PET-MAD-S 1.6 (machine-learned potential) run on Se2Si2TiZr in P4mm finished: bulk modulus B = 84 GPa
DFT-PBEsol run on Au3O4V in I-42m finished: DOS near EF (about ±0.2 eV) = 0.392 states/eV per atom
DFT-PBEsol run on CdHg4MgS6 in Cm, +1.6% uniaxial deformation along [100], cell otherwise fixed finished: me* = 0.05 m0
DFT-r2SCAN run on DyLi2Pb in Fm-3m finished: DOS near EF (about ±0.2 eV) = 1.933 states/eV per atom, Fermi-surface average of vF = 0.674 10⁵ m/s, spin polarization ratio near the Fermi energy = -84.43 %, highest spin moment of any atom = 4.355 μB
PBEsol+SOC run on Fe2Ni2Pd5Si in P4/mmm finished: net magnetic moment μ = 0.85 μB/atom
DFT-HSE06 run on LaO3Y in R3 finished: ρ = 5.785 g cm⁻³, average nearest-neighbor distance = 2.281 angstrom, lattice parameter a = 5.989 angstrom, lattice parameter c = 30.58 angstrom
rev-vdW-DF2 run on Ge2O5Sc2 in P-3m1 finished: me* = 0.63 m0
r2SCAN+rVV10 run on Cu2NbSn4Zr in Cm, pressure: 8 GPa finished: DOS near EF (about ±0.4 eV) = 0.289 states/eV per atom
DFT-r2SCAN run on GeLa4Mg3 in P4/mmm finished: enthalpy of formation = -0.32 eV atom⁻¹
DFT-HSE06 run on Mn3W4 in R-3m (remark: doubtful: it includes the strain energy of another functional's geometry) finished: enthalpy of formation = 0.41 eV atom⁻¹
DFT-PBEsol run on AlO8ScTa2 in I-4 finished: directional harmonic mean hole mass ⟨1/mh*⟩⁻¹ = 1.365 m0
r2SCAN+D3(BJ) run on 3R-In2S4Zn finished: enthalpy of formation = -0.81 eV atom⁻¹
DFT-PBEsol run on AgAl3Ni8 in P-6m2 (remark: doubtful: the average over energy may be far from the value at the Fermi level itself, and can even change the other way) finished: DOS near EF (about ±0.4 eV) = 0.904 states/eV per atom
r2SCAN+D3(BJ) run on NbS6SnZr in Cm finished: mean atomic volume = 21.8 Å3/atom
DFT-HSE06 run on monoclinic Cu2S3Si finished: mean atomic volume = 17.7 Å3/atom
DFT-PBEsol run on CCr5Ge3 in P63/mcm, uniaxially strained by -3.6% along [0001] finished: net magnetic moment μ = 0.06 μB/atom